Relaxed structures from a DFT study of an N dangling bond (backed by two Ga and one Al) near the interface of SiO2 on the polar faces of Al0.25Ga0.75N

They can include metastable forms and reference structures, such as a clean host or a free molecule. Learned potentials proposed many of the starting structures, and made any amorphous part.

A reaction's end (Al20Ga59H7N75O73Si33, net moment 1 μB), relaxed in r2SCAN under constraints:
267
Lattice="11.4786 0 0 -0.4415 11.4701 0 0.8757 -0.6175 24.9292" pbc="T T T"
N 2.304 8.821 0.448
N 8.501 7.168 0.492
N 4.622 11.06 0.587
N 9.402 4.15 0.68
N 6.237 4.889 0.739
N 3.282 5.708 0.687
N 0.162 6.438 0.694
N 5.434 7.933 0.688
N 10.756 9.556 0.843
N 7.782 10.317 0.845
N 1.875 0.408 0.86
N 10.374 1.121 0.926
N 7.229 1.898 0.868
N 4.136 2.691 0.953
N 1.032 3.383 1.049
Ga 10.297 7.706 1.235
Ga 4.097 9.294 1.217
Ga 3.74 0.845 1.308
Ga 11.149 4.697 1.333
Ga 8.03 5.398 1.252
Ga 1.92 7.022 1.267
Ga 7.228 8.508 1.314
Al 1.056 10.055 1.275
Ga 6.793 0.079 1.352
Ga 9.019 2.385 1.406
Ga 2.8 3.971 1.44
Al 5.014 6.17 1.365
Al 9.485 10.845 1.435
Al 0.589 1.624 1.479
Ga 5.913 3.163 1.497
N 8.036 5.445 3.241
N 10.28 7.717 3.213
N 4.111 9.222 3.22
N 1.107 9.976 3.196
N 6.779 0.084 3.303
N 3.729 0.85 3.284
N 0.626 1.621 3.344
N 11.166 4.694 3.293
N 5.008 6.216 3.269
N 1.978 7.006 3.254
N 7.166 8.479 3.261
N 9.447 10.788 3.31
N 8.98 2.4 3.351
N 5.916 3.202 3.41
N 2.829 3.999 3.38
Ga 1.958 0.316 3.886
Ga 10.322 1.114 3.941
Ga 1.037 3.43 3.932
Ga 9.392 4.206 3.928
Al 6.321 4.973 3.919
Al 3.27 5.748 3.917
Ga 0.169 6.48 3.879
Ga 8.521 7.217 3.895
Al 5.429 7.984 3.864
Al 2.387 8.755 3.881
Ga 10.788 9.498 3.863
Ga 7.665 10.269 3.919
Ga 4.577 11.017 3.918
Ga 7.215 1.87 3.968
Ga 4.131 2.648 3.951
N 1.947 0.335 5.83
N 6.33 4.972 5.816
N 3.24 5.758 5.818
N 8.53 7.243 5.849
N 5.421 8.024 5.779
N 2.41 8.736 5.81
N 10.782 9.51 5.813
N 10.322 1.108 5.873
N 7.197 1.836 5.905
N 4.122 2.645 5.89
N 1 3.442 5.872
N 9.446 4.212 5.875
N 0.193 6.45 5.853
N 7.629 10.307 5.877
N 4.605 11.005 5.886
Al 1.933 6.982 6.426
Al 6.771 0.085 6.486
Ga 3.707 0.837 6.483
Ga 0.624 1.621 6.471
Ga 8.986 2.396 6.462
Ga 5.904 3.185 6.491
Ga 2.785 3.956 6.454
Al 11.19 4.693 6.452
Ga 8.085 5.461 6.519
Ga 5.018 6.246 6.507
Ga 10.31 7.741 6.462
Ga 7.182 8.504 6.498
Al 4.148 9.252 6.453
Ga 1.063 10.027 6.46
Ga 9.438 10.776 6.454
N 11.191 4.666 8.339
N 1.937 6.96 8.328
N 6.768 0.105 8.384
N 3.681 0.883 8.439
N 0.658 1.575 8.418
N 8.985 2.383 8.381
N 5.874 3.226 8.447
N 2.818 3.917 8.392
N 10.285 7.769 8.41
N 4.186 9.229 8.369
N 1.075 10.091 8.427
N 9.447 10.764 8.391
N 8.043 5.442 8.473
N 5.069 6.244 8.503
N 7.141 8.479 8.465
Al 4.124 2.674 8.944
Ga 0.126 6.461 8.946
Ga 2.389 8.758 8.924
Ga 10.318 1.101 8.977
Ga 7.215 1.907 9.028
Ga 1.04 3.389 9.039
Ga 9.425 4.164 9.023
Ga 3.281 5.682 9.035
Ga 7.666 10.28 9.007
Ga 4.569 11.04 9.032
Al 1.965 0.367 9.051
Al 6.329 4.949 9.138
Ga 8.523 7.239 9.108
Ga 10.787 9.534 9.081
Al 5.43 8.006 9.155
N 4.094 2.726 10.782
N 10.309 1.117 10.882
N 9.442 4.101 10.935
N 0.162 6.487 10.871
N 2.37 8.685 10.862
N 7.702 10.288 10.926
N 1.999 0.388 11.003
N 7.263 1.913 10.98
N 1.001 3.307 10.986
N 3.211 5.719 11.023
N 4.541 11.021 11.022
N 6.324 4.929 11.1
N 8.545 7.242 11.05
N 10.836 9.576 11.082
Al 1.883 6.951 11.193
N 5.351 8.077 11.15
Ga 6.802 0.111 11.528
Ga 3.812 1 11.511
Ga 11.207 4.67 11.524
Ga 9.442 10.829 11.54
Al 0.559 1.538 11.566
Al 9.029 2.366 11.562
Ga 5.828 3.08 11.583
Ga 1.187 10.05 11.581
Ga 2.756 3.889 11.659
Ga 8.17 5.405 11.666
Ga 10.339 7.738 11.748
Ga 7.227 8.537 11.693
Al 3.952 9.334 11.665
Ga 4.983 6.212 11.804
O 5.08 1.971 13.035
O 2.684 9.752 13.113
O 11.722 0.951 13.184
H 2.805 3.779 13.177
O 6.953 -0.068 13.299
O 9.316 2.127 13.255
O 11.401 5.134 13.265
H 10.546 7.852 13.262
O 8.704 5.256 13.382
O 7.533 8.909 13.463
O 4.995 6.029 13.631
O 9.097 11.031 13.746
Si 10.304 1.076 13.965
Si 7.511 10.404 14.048
Si 10.095 5.233 14.192
Si 5.215 2.268 14.645
O 3.28 7.694 14.614
Si 3.013 9.278 14.684
O 6.393 3.41 14.766
O 4.405 10.04 14.916
Si 4.146 6.356 14.962
O 3.741 2.713 15.145
O 10.161 3.994 15.224
O 3.002 5.229 15.248
O 10.111 6.545 15.18
O 10.634 1.452 15.501
O 5.621 1.015 15.569
O 6.931 10.472 15.57
O 1.161 3.232 15.683
Si 2.696 3.744 15.822
O 1.897 9.544 15.824
O 7.763 5.585 15.893
Si 5.385 10.914 15.862
Si 11.075 2.948 16.014
Si 7.13 4.071 16.063
O 5.049 6.589 16.331
Si 8.958 6.664 16.29
O 8.646 8.262 16.52
O 8.139 3.003 16.74
O 10.928 9.657 16.651
O 5.927 4.271 17.138
Si 0.975 9.388 17.167
O 2.982 3.772 17.391
Si 9.48 9.389 17.353
O 4.893 10.565 17.354
O 10.63 3.06 17.58
O 8.621 10.741 17.633
Si 5.59 5.767 17.66
O 9.473 6.176 17.749
O 1.073 7.924 17.905
Si 9.073 2.963 18.078
O 1.449 10.523 18.246
O 6.92 6.28 18.489
Si 3.132 4.605 18.745
O 4.387 5.637 18.721
Si 5.379 -0.461 18.908
O 8.889 1.585 18.88
Si 8.43 5.777 18.926
O 9.881 8.903 18.852
Si 8.48 0.035 18.964
O 1.825 5.533 18.965
O 4.494 0.889 19.119
O 8.578 4.163 19.066
O 6.906 -0.07 19.171
Si 1.382 7.058 19.269
Si 1.694 -0.38 19.77
O 3.396 3.432 19.813
O 4.458 9.722 19.792
O 2.102 1.173 19.962
O 2.606 7.81 20.007
Si 3.584 1.851 20.076
Si 9.96 9.834 20.189
O 11.197 10.861 20.184
O 8.904 6.491 20.292
O 11.578 6.88 20.267
O 8.663 10.777 20.273
Si 3.276 9.098 20.717
O 2.158 10.263 20.821
Si 10.191 7.119 21.056
O 10.05 8.71 21.328
O 4.329 1.892 21.507
O 5.791 -0.256 22.08
O 3.653 8.635 22.235
Si 5.245 1.157 22.593
O 10.119 6.451 22.566
O 5.346 4.187 23.215
O 2.782 4.883 23.187
O 1.515 7.35 23.249
O 6.184 8.651 23.151
O 11.492 4.275 23.279
O 1.533 0.787 23.422
O 6.443 1.938 23.366
O 10.211 1.91 23.375
O 8.787 4.095 23.376
O 7.416 6.25 23.397
O 4.721 6.637 23.541
Si 2.708 8.367 23.548
Ga 6.024 10.385 23.526
O 8.213 -0.559 23.571
O 8.746 8.32 23.573
O 10.34 10.334 23.62
O 4.133 0.647 23.737
H 2.5 3.159 23.657
Ga 7.02 3.716 23.72
Ga 1.165 5.605 23.664
Si 8.974 6.736 23.681
O 2.036 9.846 23.682
Si 10.218 3.454 23.791
Si 4.224 5.115 23.814
Si 6.188 7.255 23.84
Ga 11.284 0.579 23.874
Si 2.72 -0.07 24.025
Si 8.867 9.851 24.001
H 2.264 2.69 24.241
H 8.071 1.251 24.771
H 11.577 9.028 24.75
H 5.097 2.121 24.868

A reaction's end (Al20Ga59H7N75O73Si33, net moment 1 μB), relaxed in r2SCAN:
267
Lattice="11.4786 0 0 -0.4415 11.4701 0 0.8757 -0.6175 24.9292" pbc="T T T"
N 2.292 8.835 0.449
N 8.496 7.171 0.492
N 4.63 11.052 0.586
N 9.396 4.151 0.684
N 6.233 4.887 0.737
N 3.291 5.704 0.69
N 0.158 6.438 0.701
N 5.426 7.931 0.686
N 7.789 10.32 0.845
N 1.879 0.407 0.872
N 10.374 1.125 0.933
N 7.226 1.898 0.868
N 1.012 3.385 0.871
N 10.751 9.558 0.852
N 4.133 2.677 0.951
Ga 10.292 7.707 1.238
Ga 4.093 9.293 1.216
Ga 3.747 0.832 1.312
Ga 11.143 4.697 1.346
Ga 8.024 5.401 1.252
Ga 1.92 7.023 1.26
Ga 7.222 8.512 1.31
Al 1.048 10.058 1.289
Ga 6.795 0.077 1.351
Ga 9.014 2.385 1.409
Ga 2.783 3.96 1.403
Al 5.013 6.169 1.366
Al 9.486 10.849 1.445
Al 0.591 1.644 1.472
Ga 5.908 3.162 1.496
N 8.033 5.446 3.241
N 1.974 7.008 3.249
N 10.276 7.718 3.216
N 4.107 9.222 3.22
N 1.102 9.979 3.205
N 6.777 0.084 3.303
N 3.727 0.848 3.286
N 0.627 1.637 3.332
N 2.808 3.994 3.347
N 11.167 4.689 3.29
N 5.005 6.215 3.269
N 7.161 8.481 3.259
N 9.446 10.792 3.317
N 8.976 2.402 3.353
N 5.91 3.203 3.409
Ga 1.952 0.322 3.883
Ga 10.325 1.12 3.938
Ga 4.121 2.651 3.94
Ga 1.033 3.434 3.944
Ga 9.39 4.207 3.928
Al 6.318 4.973 3.918
Al 3.262 5.742 3.902
Ga 0.166 6.479 3.876
Ga 8.515 7.218 3.894
Al 5.424 7.984 3.863
Al 2.384 8.755 3.881
Ga 10.783 9.498 3.868
Ga 7.662 10.271 3.92
Ga 4.575 11.016 3.919
Ga 7.21 1.87 3.968
N 1.941 0.337 5.828
N 6.327 4.972 5.815
N 3.234 5.754 5.808
N 8.526 7.244 5.849
N 5.417 8.024 5.778
N 2.407 8.735 5.81
N 10.778 9.51 5.816
N 10.32 1.11 5.871
N 7.193 1.836 5.905
N 4.116 2.647 5.882
N 0.997 3.443 5.878
N 9.443 4.213 5.875
N 0.189 6.45 5.851
N 7.625 10.307 5.878
N 4.602 11.005 5.887
Al 1.93 6.98 6.422
Al 6.768 0.085 6.487
Ga 3.703 0.839 6.48
Ga 0.62 1.621 6.474
Ga 8.982 2.396 6.46
Ga 5.899 3.185 6.488
Ga 2.783 3.957 6.456
Al 11.186 4.695 6.454
Ga 8.081 5.462 6.519
Ga 5.012 6.245 6.502
Ga 10.306 7.741 6.462
Ga 7.178 8.503 6.498
Al 4.144 9.252 6.452
Ga 1.06 10.028 6.458
Ga 9.434 10.778 6.453
N 11.188 4.666 8.34
N 1.934 6.959 8.325
N 6.765 0.105 8.384
N 3.677 0.884 8.437
N 0.655 1.575 8.419
N 8.981 2.383 8.38
N 5.869 3.225 8.444
N 2.815 3.917 8.393
N 10.282 7.769 8.41
N 4.183 9.229 8.369
N 1.072 10.092 8.426
N 9.444 10.765 8.39
N 8.039 5.442 8.473
N 5.064 6.244 8.5
N 7.138 8.479 8.465
Al 4.121 2.674 8.945
Ga 0.123 6.461 8.945
Ga 2.385 8.756 8.922
Ga 10.314 1.101 8.977
Ga 7.212 1.907 9.028
Ga 1.036 3.389 9.039
Ga 9.421 4.164 9.023
Ga 3.278 5.682 9.035
Ga 7.663 10.28 9.007
Ga 4.565 11.04 9.031
Al 1.962 0.367 9.051
Al 6.324 4.948 9.136
Ga 8.52 7.239 9.108
Ga 10.784 9.535 9.079
Al 5.426 8.006 9.154
N 4.091 2.725 10.782
N 10.306 1.117 10.883
N 9.439 4.101 10.935
N 0.159 6.487 10.87
N 2.366 8.684 10.86
N 7.698 10.288 10.926
N 1.996 0.387 11.002
N 7.26 1.913 10.98
N 0.998 3.306 10.986
N 3.208 5.719 11.023
N 4.538 11.02 11.022
N 6.321 4.929 11.099
N 8.541 7.241 11.05
N 5.348 8.076 11.149
N 10.833 9.576 11.081
Al 1.88 6.95 11.194
Ga 6.799 0.11 11.528
Ga 3.809 0.999 11.512
Ga 11.204 4.67 11.524
Ga 9.439 10.829 11.54
Al 0.556 1.537 11.566
Al 9.026 2.366 11.562
Ga 5.825 3.079 11.583
Ga 1.184 10.049 11.58
Ga 2.753 3.888 11.66
Ga 8.167 5.405 11.666
Ga 10.336 7.737 11.747
Ga 7.224 8.537 11.692
Al 3.949 9.333 11.663
Ga 4.98 6.211 11.803
O 5.075 1.972 13.037
O 2.679 9.751 13.112
O 11.719 0.949 13.184
H 2.803 3.779 13.179
O 6.951 -0.067 13.3
O 9.314 2.126 13.255
O 11.4 5.133 13.264
H 10.543 7.852 13.261
O 8.703 5.255 13.381
O 7.529 8.91 13.463
O 4.995 6.023 13.63
O 9.094 11.03 13.749
Si 10.302 1.076 13.965
Si 7.508 10.404 14.049
Si 10.094 5.232 14.191
Si 5.212 2.267 14.647
O 3.282 7.692 14.606
Si 3.013 9.275 14.681
O 6.392 3.407 14.767
O 4.404 10.039 14.911
Si 4.147 6.354 14.961
O 3.741 2.715 15.153
O 10.161 3.994 15.223
O 10.11 6.545 15.178
O 3.003 5.229 15.253
O 10.634 1.452 15.501
O 5.617 1.013 15.571
O 6.927 10.47 15.572
O 1.161 3.233 15.685
Si 2.695 3.745 15.829
O 1.9 9.536 15.825
O 7.763 5.583 15.893
Si 5.38 10.911 15.862
Si 11.075 2.948 16.014
Si 7.129 4.069 16.064
O 5.051 6.591 16.329
Si 8.958 6.662 16.289
O 8.645 8.26 16.519
O 10.932 9.645 16.648
O 8.139 3.002 16.742
O 5.925 4.272 17.137
Si 0.979 9.383 17.168
O 2.975 3.777 17.4
Si 9.482 9.385 17.351
O 4.881 10.559 17.351
O 10.629 3.061 17.58
O 8.629 10.742 17.628
Si 5.593 5.77 17.658
O 9.475 6.175 17.748
O 1.085 7.924 17.916
Si 9.073 2.963 18.079
O 1.447 10.527 18.24
O 6.924 6.282 18.486
O 4.39 5.643 18.721
Si 3.139 4.608 18.754
Si 5.376 -0.461 18.904
O 8.89 1.584 18.88
Si 8.432 5.778 18.925
O 9.882 8.901 18.85
Si 8.481 0.034 18.957
O 1.835 5.536 18.987
O 4.493 0.891 19.113
O 8.578 4.164 19.067
O 6.906 -0.072 19.153
Si 1.387 7.061 19.285
Si 1.688 -0.371 19.759
O 3.415 3.434 19.819
O 4.454 9.729 19.797
O 2.095 1.184 19.944
O 2.602 7.819 20.034
Si 3.582 1.85 20.072
Si 9.958 9.834 20.186
O 11.193 10.867 20.178
O 8.904 6.493 20.291
O 11.577 6.879 20.272
O 8.659 10.773 20.268
Si 3.27 9.117 20.728
O 2.153 10.284 20.819
Si 10.19 7.119 21.059
O 10.054 8.713 21.326
O 4.313 1.86 21.512
O 5.856 -0.244 22.051
O 3.642 8.684 22.257
Si 5.254 1.136 22.584
O 10.114 6.451 22.568
O 6.181 8.643 23.145
O 5.391 4.263 23.158
O 1.531 7.33 23.241
O 11.493 4.263 23.288
O 2.765 4.803 23.251
O 10.213 1.907 23.381
O 6.408 1.954 23.382
O 8.785 4.089 23.372
O 7.413 6.261 23.399
O 1.571 0.883 23.502
O 4.685 6.643 23.55
Ga 6.032 10.377 23.517
O 8.219 -0.554 23.577
O 8.758 8.333 23.57
Si 2.688 8.381 23.556
O 10.353 10.35 23.613
O 4.168 0.543 23.719
H 3.434 2.873 23.666
Ga 7.018 3.727 23.716
Ga 1.173 5.588 23.671
Si 8.969 6.748 23.681
O 1.967 9.85 23.685
Si 10.213 3.452 23.796
Si 4.219 5.098 23.812
Si 6.165 7.247 23.836
Ga 11.301 0.59 23.883
Si 2.721 -0.077 24.04
Si 8.881 9.861 24.002
H 8.07 1.25 24.772
H 1.914 2.734 24.775
H 11.575 9.034 24.76
H 5.108 2.1 24.865
